KTaSi$_{3}$O$_{9}$ (space group P$\bar{6}$c2) by r2SCAN -> electron occupation of the 3p subshell per potassium atom 6.0, mean energy of the filled potassium 3p states measured from the valence band edge -11.04 eV, electron occupation of the 5d subshell per tantalum atom 2.3, mean energy of the filled tantalum 5d states measured from the valence band edge -3.95 eV, electron occupation of the 3p subshell per silicon atom 0.9, mean energy of the filled silicon 3p states measured from the valence band edge -4.47 eV